Calculated properties

amorphous La2Si2O7, reaction La-O + H2O → La-OH + H-O of one molecule with one La-O bond, at one 2.64 Å bond picked as typical, with the attacked La bonded to 8 O, and the leaving O to 1 Si and 3 La at angles of 94°, 98° and 113° to the bond, before the molecule comes | r²SCAN+rVV10 (remark: a learned potential made the glass) | atoms-in-molecules (AIM) charge on the La undergoing attack 2.22 e | q_Bader(leaving O) -1.56 e
La2O3 (amorphous), reaction La-O + HF → La-F + H-O of one molecule with one La-O bond, at one 2.48 Å bond picked as typical, with the attacked La bonded to 7 O, and the leaving O to 4 La at angles of 93°, 98° and 103° to the bond, before the molecule comes | r²SCAN+rVV10 (remark: a learned potential made the glass) | atoms-in-molecules (AIM) charge on the La undergoing attack 2.07 e | q_Bader(leaving O) -1.40 e